Simulation summary

According to r²SCAN, a (213̄4) slab of Lu₃AlO₆ (R3̄, rhombohedral) (outermost layer LuO, subsurface LuO₂) has a specific surface energy of 1.50 J m⁻².
According to r²SCAN, a (101) slab of MnFe₄B₂P (I4/mcm, tetragonal) (outermost layer half a layer of P, subsurface Fe) has a specific surface energy of 2.38 J m⁻².